## low-density amorphous InGaZnO4 (5.53 g/cm³), O atom (neighbours Ga at 1.81 Å (which has 4 O), Zn at 2.11 Å (4 O), In at 2.24 Å (4 O), In at 2.49 Å (5 O); 2.14 Å from the defect) at an O vacancy (charge +2; the missing O was bonded to 2 In and 1 Ga; nearest metals In at 2.2 Å, Ga at 2.3 Å, In at 2.4 Å, In at 3.3 Å and Ga at 3.6 Å)
LAK on r2SCAN geometries results
remark: such values missed their lab check; a learned potential made the glass
¹⁷O quadrupolar coupling constant C_Q: 3.32 MHz
quadrupolar asymmetry parameter ηQ: 0.41